Simulation summary

C2 Mo2 Ti1 (C2/c, No. 15)
functional: DFT (r2SCAN)
crystal density: 7.49 g/cm³
energy above the lowest-energy combination of other phases: 105 meV/atom
cohesive energy Ec: 6.64 eV atom⁻¹
density of states at the Fermi level: 0.42 per eV per atom

Al1 Hf1 (Pnma, No. 62)
functional: DFT (r2SCAN)
crystal density: 9.14 g/cm³
energy above the lowest-energy combination of other phases: 81 meV/atom
cohesive energy Ec: 5.37 eV atom⁻¹
density of states at the Fermi level: 0.43 per eV per atom
experiment: Al1 Hf1 (amorphous): density 8.34 g/cm³ (mechanically alloyed powder, hot pressed to full density)

Al3 La2 Si1 (P6/mmm, No. 191)
functional: DFT (r2SCAN)
crystal density: 4.39 g/cm³
energy above the lowest-energy combination of other phases: 2 meV/atom
cohesive energy Ec: 4.53 eV atom⁻¹
density of states at the Fermi level: 0.39 per eV per atom

RbBaTaS4 (Pnma)
functional: DFT (r2SCAN)
crystal density: 4.20 g/cm³
energy above the lowest-energy combination of other phases: -41 meV/atom
cohesive energy Ec: 4.94 eV atom⁻¹

Ba3 O9 Ti4 (C2, No. 5)
functional: r2SCAN+U
crystal density: 5.73 g/cm³
energy above the lowest-energy combination of other phases: 57 meV/atom

Lu1 Si1 Ti1 (P4/nmm, No. 129)
functional: DFT (r2SCAN)
crystal density: 7.11 g/cm³
energy above the lowest-energy combination of other phases: -31 meV/atom
cohesive energy Ec: 5.28 eV atom⁻¹
density of states at the Fermi level: 0.43 per eV per atom

ordered Mg₀.₅Cd₀.₂₅Zn₀.₂₅O (Pmn2₁, No. 31)
functional: DFT (r2SCAN)
crystal density: 4.71 g/cm³
energy above the lowest-energy combination of other phases: 78 meV/atom
cohesive energy Ec: 4.29 eV atom⁻¹

Mg4 Mo1 O16 Ti5 (P1, No. 1)
functional: DFT (r2SCAN)
crystal density: 3.98 g/cm³
energy above the lowest-energy combination of other phases: 70 meV/atom
cohesive energy Ec: 6.18 eV atom⁻¹

Bi2 Ir1 (P2₁/c, No. 14)
functional: r2SCAN+rVV10
crystal density: 13.68 g/cm³
energy above the lowest-energy combination of other phases: -14 meV/atom
cohesive energy Ec: 4.29 eV atom⁻¹
density of states at the Fermi level: 0.07 per eV per atom

Mn3 Zn11 (Immm, No. 71)
functional: DFT (r2SCAN)
crystal density: 7.15 g/cm³
energy above the lowest-energy combination of other phases: 56 meV/atom
cohesive energy Ec: 1.88 eV atom⁻¹
density of states at the Fermi level: 0.30 per eV per atom

RbFe2As2 (I4/mmm)
functional: DFT (r2SCAN)
crystal density: 5.05 g/cm³
energy above the lowest-energy combination of other phases: -84 meV/atom
cohesive energy Ec: 3.56 eV atom⁻¹

CuPtAsS2 (Cmc21)
functional: DFT (r2SCAN)
crystal density: 7.55 g/cm³
energy above the lowest-energy combination of other phases: -46 meV/atom
cohesive energy Ec: 4.15 eV atom⁻¹
experiment: CuPtAsS2 (daomanite, Ama2): density 7.57 g/cm³

Lu1 Rb1 Se2 (R-3m, No. 166)
functional: r2SCAN+rVV10
crystal density: 6.02 g/cm³
energy above the lowest-energy combination of other phases: -187 meV/atom
cohesive energy Ec: 4.68 eV atom⁻¹

Fe4 Ge4 Zr3 (Immm, No. 71)
functional: DFT (r2SCAN)
crystal density: 7.58 g/cm³
energy above the lowest-energy combination of other phases: 35 meV/atom
cohesive energy Ec: 5.14 eV atom⁻¹
density of states at the Fermi level: 0.49 per eV per atom

Ag24 As1 S32 Sb7 (Cm, No. 8)
functional: r2SCANh
crystal density: 4.90 g/cm³
energy above the lowest-energy combination of other phases: 0 meV/atom

Ni1 Re3 (Pmmn, No. 59)
functional: r2SCAN+rVV10
crystal density: 18.98 g/cm³
energy above the lowest-energy combination of other phases: 25 meV/atom
cohesive energy Ec: 7.32 eV atom⁻¹
density of states at the Fermi level: 0.45 per eV per atom

Bi2 Sc3 Se1 (Fddd, No. 70)
functional: r2SCAN+rVV10
crystal density: 7.15 g/cm³
energy above the lowest-energy combination of other phases: 40 meV/atom
cohesive energy Ec: 4.56 eV atom⁻¹
density of states at the Fermi level: 0.43 per eV per atom

Al1 Ni4 Y1 (Cmmm, No. 65)
functional: DFT (r2SCAN)
crystal density: 7.02 g/cm³
energy above the lowest-energy combination of other phases: -29 meV/atom
cohesive energy Ec: 4.88 eV atom⁻¹
density of states at the Fermi level: 0.49 per eV per atom

anti-Th3P4-type Y₄Sb₃
functional: DFT (r2SCAN)
crystal density: 6.10 g/cm³
energy above the lowest-energy combination of other phases: 37 meV/atom
cohesive energy Ec: 4.63 eV atom⁻¹
density of states at the Fermi level: 0.57 per eV per atom

Ag3 Pd6 Sb1 (P2₁/m, No. 11)
functional: DFT (r2SCAN)
crystal density: 11.05 g/cm³
energy above the lowest-energy combination of other phases: 19 meV/atom
cohesive energy Ec: 3.77 eV atom⁻¹
density of states at the Fermi level: 0.32 per eV per atom

Y3P2Te (P-3m1)
functional: DFT (r2SCAN)
crystal density: 5.07 g/cm³
energy above the lowest-energy combination of other phases: 11 meV/atom
cohesive energy Ec: 5.41 eV atom⁻¹
density of states at the Fermi level: 0.22 per eV per atom

Al1 Zn2 Zr2 (Cmmm, No. 65)
functional: DFT (r2SCAN)
crystal density: 6.34 g/cm³
energy above the lowest-energy combination of other phases: 20 meV/atom
cohesive energy Ec: 4.01 eV atom⁻¹
density of states at the Fermi level: 0.43 per eV per atom

Cu1 Pd6 Sb1 (Fm-3m, No. 225)
functional: DFT (r2SCAN)
crystal density: 11.24 g/cm³
energy above the lowest-energy combination of other phases: 31 meV/atom
cohesive energy Ec: 4.12 eV atom⁻¹
density of states at the Fermi level: 0.72 per eV per atom

omega-Zr (P6/mmm), no spin
functional: DFT (r2SCAN)
crystal density: 6.55 g/cm³
cohesive energy Ec: 5.69 eV atom⁻¹
density of states at the Fermi level: 0.866 per eV per atom
experiment: Zr (hcp, P63/mmc): cohesive energy 146 kcal/mol (heat of sublimation); Zr (ω, P6/mmm): density 6.59 g/cm³